Computed values

compound, space group, case, experiment, method, remark, result
BaLaCuO5B, #100, -, -, r2SCAN, -, vibrational Helmholtz energy A_vib at 50 K 69 meV atom⁻¹; vibrational Helmholtz energy A_vib at 100 K 67 meV atom⁻¹; vibrational Helmholtz energy A_vib at 200 K 55 meV atom⁻¹; vibrational Helmholtz energy A_vib at 298 K 36 meV atom⁻¹; vibrational Helmholtz energy A_vib at 600 K -59 meV atom⁻¹; vibrational Helmholtz energy A_vib at 1000 K -239 meV atom⁻¹
In2TeSe2, I41md, holes, -, r2SCAN + spin-orbit coupling, -, largest ratio of power factor to scattering time at 300 K 4.1 ×10¹⁰ W/(m K² s); largest ratio of power factor to scattering time at 600 K 8.3 ×10¹⁰ W/(m K² s); largest ratio of power factor to scattering time at 900 K 11 ×10¹⁰ W/(m K² s)
TiO2, #62, holes, -, HSE06 + spin-orbit coupling, -, Seebeck coefficient α for a doping density of 1e+18/cm³ at 600 K 810 μV/K; Seebeck coefficient α for a doping density of 1e+19/cm³ at 600 K 612 μV/K; Seebeck coefficient α for a doping density of 1e+20/cm³ at 600 K 414 μV/K; Seebeck coefficient α for a doping density of 1e+21/cm³ at 600 K 221 μV/K
Na2UO4, Pbam, at 300 K, -, r2SCAN, -, cubic anharmonicity of the forces at classical thermal amplitudes as a percentage of the harmonic term 16; percent 4-phonon contribution to τ⁻¹ of heat-carrying phonons 16; wave-like tunneling share of κ_L in percent 8
L10 FePt, P4/mmm, -, "FePt (L1_0, P4/mmm): Debye temperature = 340 K (correlated Debye model)", r2SCAN, -, phonon cut-off frequency ν_max 264 cm⁻¹; DOS-weighted average phonon frequency ω_av 151 cm⁻¹; Debye temp. (from avg. phonon frequency) 290 K; width of the widest forbidden frequency range between phonon bands 0 cm⁻¹; zero-point energy 28.1 meV atom⁻¹; heat capacity per unit mass at constant volume and 298 K 0.189 J g⁻¹ K⁻¹
Ag2BaSiS4, #23, -, -, r2SCAN, without LO-TO splitting, highest optical phonon frequency at Γ 510 cm⁻¹
WLa2N4, #70, -, -, r2SCAN, -, phonon cut-off frequency ν_max 913 cm⁻¹; DOS-weighted average phonon frequency ω_av 336 cm⁻¹; Debye temp. (from avg. phonon frequency) 644 K; width of the widest forbidden frequency range between phonon bands 153 cm⁻¹; zero-point energy 62.4 meV atom⁻¹; heat capacity per unit mass at constant volume and 298 K 0.263 J g⁻¹ K⁻¹
PdFeHf2Sb2, #122, electrons, -, HSE06 + spin-orbit coupling, -, maximum power factor per unit relaxation time (PF/τ) for Seebeck magnitudes ≥ 100 μV/K at 300 K 6.6 ×10¹⁰ W/(m K² s)